K4AgAuBi2 (C2/m)
functional: PBE
cell volume per atom: 36.6 Å³ per atom

YInGa2O6 (R3)
functional: SevenNet-0 (machine-learned potential)
cell volume per atom: 12.0 Å³ per atom